ScPdSi (Pnma, no. 62) by r2SCAN meta-GGA → superconducting temperature at other mu star (0.10) 3.8 K, superconducting temperature at other mu star (0.16) 1.7 K
YCoGa$_{5}$ (P4/mmm, no. 123) by r2SCAN meta-GGA → superconducting temperature at other mu star (0.10) 0.00 K, superconducting temperature at other mu star (0.16) 0.00 K
Fe2P-type Ni$_{2}$P by r2SCAN meta-GGA → superconducting temperature at other mu star (0.10) 1.7 K, superconducting temperature at other mu star (0.16) 0.50 K
Sc$_{2}$MgGe$_{2}$ (P4/mbm, no. 127) by r2SCAN meta-GGA → superconducting temperature at other mu star (0.10) 0.00 K, superconducting temperature at other mu star (0.16) 0.00 K
Ni2Ge (Pnma) by r2SCAN meta-GGA → superconducting temperature at other mu star (0.10) 0.14 K, superconducting temperature at other mu star (0.16) 0.00 K
Hf$_{2}$ZrC$_{2}$ (R$\bar{3}$m, no. 166) by PBEsol with spin–orbit coupling → superconducting temperature at other mu star (0.10) 0.00 K, superconducting temperature at other mu star (0.16) 0.00 K
ordered Hf$_{0.125}$Ti$_{0.875}$N (Fm$\bar{3}$m, no. 225) by PBEsol with spin–orbit coupling → superconducting temperature at other mu star (0.10) 13 K, superconducting temperature at other mu star (0.16) 7.0 K
IrGe (Pnma) by PBEsol with spin–orbit coupling → superconducting temperature at other mu star (0.10) 4.5 K, superconducting temperature at other mu star (0.16) 2.6 K
SrPtGe (P2$_{1}$3, no. 198) by PBEsol with spin–orbit coupling → superconducting temperature at other mu star (0.10) 0.00 K, superconducting temperature at other mu star (0.16) 0.00 K
Hf2RhAu3 (P4mm) by r2SCAN meta-GGA → superconducting temperature at other mu star (0.10) 1.7 K, superconducting temperature at other mu star (0.16) 0.69 K
Th$_{2}$Pd (I4/mcm, no. 140) by r2SCAN meta-GGA → superconducting temperature at other mu star (0.10) 2.6 K, superconducting temperature at other mu star (0.16) 1.2 K
YAlC (Cmcm) by r2SCAN meta-GGA → superconducting temperature at other mu star (0.10) 0.00 K, superconducting temperature at other mu star (0.16) 0.00 K
α-Nb$_{2}$C (Pnma, no. 62) by r2SCAN meta-GGA → superconducting temperature at other mu star (0.10) 0.00 K, superconducting temperature at other mu star (0.16) 0.00 K
BaCu$_{13}$ (Fm$\bar{3}$c, no. 226) by r2SCAN meta-GGA → superconducting temperature at other mu star (0.10) 0.00 K, superconducting temperature at other mu star (0.16) 0.00 K
LaPt$_{4}$In (F$\bar{4}$3m, no. 216) by PBEsol with spin–orbit coupling → superconducting temperature at other mu star (0.10) 2.5 K, superconducting temperature at other mu star (0.16) 1.3 K
hR3-CaSi$_{2}$ by r2SCAN meta-GGA → superconducting temperature at other mu star (0.10) 0.00 K, superconducting temperature at other mu star (0.16) 0.00 K
padmaite (BiPdSe) by r2SCAN meta-GGA → superconducting temperature at other mu star (0.10) 0.51 K, superconducting temperature at other mu star (0.16) 0.00 K
PdRhSe4 (P2/m) by r2SCAN meta-GGA → superconducting temperature at other mu star (0.10) 0.00 K, superconducting temperature at other mu star (0.16) 0.00 K
MgTi$_{3}$N (Pm$\bar{3}$m, no. 221) by r2SCAN meta-GGA → superconducting temperature at other mu star (0.10) 0.46 K, superconducting temperature at other mu star (0.16) 0.00 K
Ni$_{2}$CuAl (P4/mmm, no. 123) by r2SCAN meta-GGA → superconducting temperature at other mu star (0.10) 0.00 K, superconducting temperature at other mu star (0.16) 0.00 K
ordered Sn$_{0.75}$Ge$_{0.25}$ (P$\bar{4}$m2, no. 115) by PBEsol with spin–orbit coupling → superconducting temperature at other mu star (0.10) 0.00 K, superconducting temperature at other mu star (0.16) 0.00 K
Cu2TiAl (Fm-3m) by r2SCAN meta-GGA → superconducting temperature at other mu star (0.10) 0.00 K, superconducting temperature at other mu star (0.16) 0.00 K
YScAu$_{4}$ (P4/mmm, no. 123) by r2SCAN meta-GGA → superconducting temperature at other mu star (0.10) 0.00 K, superconducting temperature at other mu star (0.16) 0.00 K
Nb4Ni2N (Fd-3m) by r2SCAN meta-GGA → superconducting temperature at other mu star (0.10) 0.31 K, superconducting temperature at other mu star (0.16) 0.00 K
Mg$_{4}$AuIn$_{2}$ (I4/mmm, no. 139) by r2SCAN meta-GGA → superconducting temperature at other mu star (0.10) 0.16 K, superconducting temperature at other mu star (0.16) 0.00 K
WRu$_{3}$ (P$\bar{6}$m2, no. 187) by PBEsol with spin–orbit coupling → superconducting temperature at other mu star (0.10) 8.7 K, superconducting temperature at other mu star (0.16) 4.8 K
ZrPd2Pt5 (I4/mmm) by PBEsol with spin–orbit coupling → superconducting temperature at other mu star (0.10) 0.00 K, superconducting temperature at other mu star (0.16) 0.00 K
LaMgPt$_{4}$ (F$\bar{4}$3m, no. 216) by r2SCAN meta-GGA → superconducting temperature at other mu star (0.10) 1.0 K, superconducting temperature at other mu star (0.16) 0.37 K
TaSi$_{2}$ (I4/mmm, no. 139) by PBEsol with spin–orbit coupling → superconducting temperature at other mu star (0.10) 0.00 K, superconducting temperature at other mu star (0.16) 0.00 K
BiCu$_{3}$Se$_{4}$ (I$\bar{4}$2m, no. 121) by PBEsol with spin–orbit coupling → superconducting temperature at other mu star (0.10) 0.90 K, superconducting temperature at other mu star (0.16) 0.26 K
C15 YIr$_{2}$ by PBEsol with spin–orbit coupling → superconducting temperature at other mu star (0.10) 4.9 K, superconducting temperature at other mu star (0.16) 2.6 K
Ti$_{2}$S (Pnnm, no. 58) by DFT (PBEsol) → superconducting temperature at other mu star (0.10) 0.48 K, superconducting temperature at other mu star (0.16) 0.00 K